Computed values

Q: What does GGA-PBE give for Au3Cs2S2Cl [R-3m]?
A: The magnetization M is 0.00 μ_B/atom.

Q: What does r²SCAN give for Sc2Sb [P4/nmm] (remark: the magnetic order is undecided)?
A: The magnetization M is 0.14 μ_B/atom.

Task: estimate the r2SCAN+rVV10 result for Ir2SnS3 [P2_1].
Answer: magnetization M 0.00 μ_B/atom

Task: estimate the r²SCAN result for NiCo3Fe2Mn2 [P4/mmm].
Answer: magnetization M 2.37 μ_B/atom

Task: estimate the r2SCAN+U result for CoLi2F4 [Imma].
Answer: magnetization M 0.00 μ_B/atom

Q: What does GGA-PBE give for Ba3Er4O9 [R32] (remark: 4f moments left out)?
A: The magnetization M is 0.00 μ_B/atom.

Task: estimate the r²SCAN result for HfBiGdO2 [Cmcm] (remark: the magnetic order is undecided).
Answer: magnetization M 0.00 μ_B/atom

Task: estimate the GGA-PBE result for ZrLiRbF6 [F-43m].
Answer: magnetization M 0.00 μ_B/atom

Task: estimate the r2SCAN+rVV10 result for graphitic BC3 [P6/mmm].
Answer: magnetization M 0.00 μ_B/atom

Task: estimate the r²SCAN result for Pb2GeSiO6 [P2_1/m].
Answer: magnetization M 0.00 μ_B/atom

Q: What does r²SCAN give for TaEuO2N [P4/mbm] (remark: the magnetic order is undecided)?
A: The magnetization M is 0.00 μ_B/atom.

Task: estimate the r²SCAN result for PrBS3 [P-1] (remark: 4f moments left out).
Answer: magnetization M 0.00 μ_B/atom

Q: What does r²SCAN give for Al2ZnCa2N4 [C2/c]?
A: The magnetization M is 0.00 μ_B/atom.

Task: estimate the r2SCAN+rVV10 result for BaAlGe [P-6m2].
Answer: magnetization M 0.00 μ_B/atom

Task: estimate the r²SCAN result for AuLiS2 [C2/m].
Answer: magnetization M 0.00 μ_B/atom

Task: estimate the r2SCAN+rVV10 result for barium hexafluorohafnate [Pmma].
Answer: magnetization M 0.00 μ_B/atom